{"compound": "gas-phase oxygen transfer Ir(hfac)(CO) + N2O → IrO(hfac)(CO) + N2", "system": "hfac: hexafluoroacetylacetonate", "method": "ωB97X-D3(BJ)", "Ir-O distance (new bond, first product) [Å]": 1.77, "MBO of the newly formed Ir–O bond in product 1": 1.70, "first product's Hirshfeld charge on iridium [e]": 0.25}
{"compound": "gas-phase elimination of Hacac (enol acetylacetone) from Ir(acac)(cod) + HCOOH, forming Ir(HCOO)(cod)", "system": "Hacac: acetylacetone (enol), acac: acetylacetonate, cod: 1,5-cyclooctadiene", "method": "ωB97X-D3(BJ)", "Ir–O bond distance (reacting bond, first reactant) [Å]": 2.06, "MBO of the reacting Ir–O bond in reactant 1": 0.87, "first reactant's Hirshfeld charge on iridium [e]": 0.20, "H–O interatomic distance for the bond undergoing reaction in the second reactant [Å]": 0.97, "Mayer bond order of the reacting H-O bond in the second reactant": 0.95}
{"compound": "the reactant complex of the gas-phase protolysis Ir(acac)3 + CH3OH → Ir(CH3O)(acac)2 + Hacac", "system": "singlet; Hacac: acetylacetone (enol), acac: acetylacetonate", "method": "ωB97X-D3(BJ)", "Ir-O internuclear distance for the bond broken in going from reactants to products [Å]": 2.02, "Mayer bond order of the Ir–O bond broken in the reaction": 1.07, "H-O internuclear distance for the bond broken in going from reactants to products [Å]": 0.97, "Mayer bond order of the H–O bond broken in the reaction": 0.95, "Ir-O bond distance (bond that forms during the reaction) [Å]": 4.11, "MBO of the Ir–O bond that forms in the reaction": 0.00}
{"compound": "an intermediate of the gas-phase protolysis Ir(hfac)(CO)2 + N2H4 → Ir(NH2NH)(CO)2 + Hhfac", "system": "singlet, whose only reacting bonds are the old H-N and the new Ir-N; Hhfac: hexafluoroacetylacetone (enol), hfac: hexafluoroacetylacetonate", "method": "ωB97X-D3(BJ)", "Ir-O internuclear distance for the bond broken in going from reactants to products [Å]": 3.91, "Mayer bond order of the Ir–O bond broken in the reaction": 0.00, "H-N internuclear distance for the bond broken in going from reactants to products [Å]": 1.07, "Mayer bond order of the H–N bond broken in the reaction": 0.84, "Ir-N bond distance (bond that forms during the reaction) [Å]": 2.07, "MBO of the Ir–N bond that forms in the reaction": 1.09}